Computed values

At the DFT (LDA) level, Hf2MnCo3 (R-3m) (-1.5% biaxial strain in the (0001) plane, other dimensions held) shows a density of electronic states g(E) within roughly 0.2 eV on either side of the Fermi level of 1.086 states/eV per atom, a degree of spin polarisation around EF of 6.19 % and a largest on-site spin moment of 1.219 Bohr magnetons. According to hybrid DFT (HSE06), Li2ZnSn (F-43m) has a formation enthalpy of -0.36 eV atom⁻¹. According to DFT (LDA), Ti2Pd4Ni2B (I4/mmm) has a net spin moment of 0.23 μB per atom. At the DFT (PBEsol) level, UAu2Sn (R-3m) (+2.25% uniaxial strain along [1-100]) shows a net spin moment of 0.00 μB per atom. According to DFT (LDA), CrGaAl2 (I4/mmm) has a net spin moment of 0.00 μB per atom. At the hybrid DFT (HSE06) level, LaCr2SiGeC (P4mm) shows a formation enthalpy of -0.30 eV atom⁻¹. According to DFT (LDA), Pd4Au5 (C2/m) has a cell volume per atom of 15.5 Å3/atom. At the DFT (PBEsol) level, MnTaNb (P3m1) shows a density of 12.00 g/cm^3, an average nearest-neighbor distance ⟨dNN⟩ of 2.640 Å, a lattice constant a of 4.301 Å, a lattice parameter c of 2.841 Å and an average distance from the Mn site to its 14 nearest neighbors of 2.888 Å.